{"compound": "SrY2Se3", "space_group": "P-3m1", "system": "(10-11) surface", "method": "r²SCAN", "γ_surf [J/m^2]": 0.69}
{"compound": "Pt5SiSb", "space_group": "P4/mmm", "system": "(001) surface", "method": "r²SCAN", "γ_surf [J/m^2]": 1.22}
{"compound": "Nb2PtTe6", "space_group": "P-31m", "system": "(10-11) surface", "method": "r2SCAN+rVV10", "remark": "perhaps lowered by a distortion", "γ_surf [J/m^2]": 0.29}
{"compound": "Sc4Sb3", "space_group": "I-43d", "system": "(310) surface", "method": "r2SCAN+rVV10", "γ_surf [J/m^2]": 1.10}
{"compound": "Mg8 Pr1 Zn4(211)", "space_group": "I4/mmm, #139", "method": "r²SCAN", "γ_surf [J/m^2]": 1.00}
{"compound": "Ti8MnCu3", "space_group": "P4/mmm", "system": "(110) surface", "method": "r²SCAN", "γ_surf [J/m^2]": 1.92}
{"compound": "In1 Sc2 Se1(10-10)", "space_group": "P63/mmc, #194", "method": "r2SCAN+rVV10", "γ_surf [J/m^2]": 0.88}
{"compound": "α-BaZn2As2", "space_group": "Pnma", "system": "(103) surface", "method": "r2SCAN+rVV10", "remark": "may be polar", "γ_surf [J/m^2]": 0.91}
{"compound": "Cu1 Sb3 Sn2(001)", "space_group": "Cc, #9", "method": "RPBE", "γ_surf [J/m^2]": 0.36}
{"compound": "Rh2InGa", "space_group": "P4/mmm", "system": "(001) surface", "method": "GGA-PBEsol", "γ_surf [J/m^2]": 1.59}
{"compound": "Al1 Hf2 Mn8 Nb1(01-11)", "space_group": "P3m1, #156", "method": "r²SCAN", "γ_surf [J/m^2]": 2.09}
{"compound": "Mo5C2", "space_group": "C2/c", "system": "(001) surface", "method": "GGA-PBEsol", "γ_surf [J/m^2]": 2.92}
{"compound": "Ca7 Ge1 O48 Ru16(021)", "space_group": "Cm, #8", "method": "GGA-PBEsol", "remark": "may be polar", "γ_surf [J/m^2]": 0.76}
{"compound": "TiP-type HfP", "space_group": "P63/mmc", "system": "(10-11) surface", "method": "r²SCAN", "γ_surf [J/m^2]": 1.66}
{"compound": "Pd1 Pt2 Si1(101)", "space_group": "Pnma, #62", "method": "r²SCAN", "γ_surf [J/m^2]": 1.58}
{"compound": "Ge2 O6 Zr1(001)", "space_group": "Pbcn, #60", "method": "r2SCAN+rVV10", "γ_surf [J/m^2]": 1.71}